At the r2SCAN+rVV10 level, an inhibitor layer of bis(dimethylamino)dimethylsilane (bound by SiMe2(NMe2)2 + H* → SiC4H12N* + C2H7N) on amorphous HfO2 with 6.7 OH/nm² (simulation cell cross-section 1.19 nm²) (remark: this method missed its lab check on layers' densities and losses; one patch of a glass that a learned potential made; sensitive to the site) shows a reaction energy per added molecule (from 0 to 0.8 per nm²) of -1.39 eV.
At the rev-vdW-DF2//r2SCAN+rVV10 level, an inhibitor layer of dichlorodimethylsilane (bound by SiMe2Cl2 → SiC2H6Cl* + Cl*) on pristine TiN(100) (simulation cell cross-section 1.78 nm²) (remark: r2SCAN+rVV10 missed its lab check on layers' densities and losses; its electronic state is in doubt) shows a reaction energy per added molecule (from 0 to 0.6 per nm²) of -1.39 eV, a reaction energy per added molecule (from 0.6 to 1.1 per nm²) of -1.46 eV, a reaction energy per added molecule (from 1.1 to 1.7 per nm²) of -1.39 eV and a reaction energy per added molecule (from 1.7 to 2.2 per nm²) of -0.41 eV.
At the HSE06-D3(BJ)//r2SCAN+rVV10 level, an inhibitor layer of isopropanol (bound by iPrOH → C3H7O* + H*, opening a bond of the surface) on non-crystalline Si3N4 with 4.3 surface NH2 and 4.3 surface NH per square nanometer (simulation cell cross-section 1.16 nm²) (remark: r2SCAN+rVV10 missed its lab check on layers' densities and losses; one more molecule would fit; one patch of a glass that a learned potential made; sensitive to the site; the slab has a lower form; this layer may not form) shows a reaction energy per added molecule (from 0.9 to 1.7 per nm²) of -1.49 eV and a reaction energy per added molecule (from 1.7 to 2.6 per nm²) of -0.76 eV.
According to r2SCAN+rVV10, an inhibitor layer of butanoic acid (bound by nPrCOOH → C4H7O2* + ½ H2) on clean copper (111) surface (simulation cell cross-section 1.48 nm²) (remark: this method missed its lab check on layers' densities and losses) has a reaction energy per added molecule (from 0 to 0.7 per nm²) of -0.94 eV, a reaction energy per added molecule (from 0.7 to 1.3 per nm²) of -1.03 eV, a reaction energy per added molecule (from 1.3 to 2 per nm²) of -0.98 eV, a reaction energy per added molecule (from 2 to 2.7 per nm²) of -1.12 eV, a reaction energy per added molecule (from 2.7 to 3.4 per nm²) of -1.04 eV and a reaction energy per added molecule (from 3.4 to 4 per nm²) of -1.07 eV.